Calculated properties

A (1 1 0) slab of VO2 (vanadium oxide) (space group P42nm) was studied in DFT (r2SCAN), where its surface energy per unit area equals 0.39 J/m2.
Within DFT (r2SCAN), the (110) surface of CsTlZrTe3 (space group P21/c) is found to have a surface energy per unit area of 0.11 J/m2.
A (1 0 0) slab of NiCr2O7 (nickel chromium oxide) (space group I41/a) was studied in r²SCAN+U, where its surface energy per unit area equals 0.16 J/m2.
Within DFT (PBEsol), a (1 1 -2)-oriented Fr2O3Si surface (space group C2/m) is found to have a surface energy per unit area of 0.21 J/m2.